DFT results

DFT-PBEsol gives Pb2MgN6C6O6 (R-3) (remark: doubtful: the cell isn't fully relaxed) a static k value of 23.5. DFT-PBEsol gives Zn3PCl2I (Pm) a static k value of 8.8. DFT-PBEsol gives MgCdSi2As4 (I-4) (remark: doubtful) a static k value of 14.1. DFT-PBEsol gives MgZnCd2Te4 (Cm) (ε_biax = +1.5% in the (010) plane) (remark: doubtful) a static k value of 11.0.